Computed values

Task: estimate the DFT (PBEsol) result for tetragonal HfZr$_2$PbO$_8$ (space group #121) (remark: doubtful: two programs disagree under PBEsol).
Answer: hole mass (harmonic mean over directions) 1.843 m_e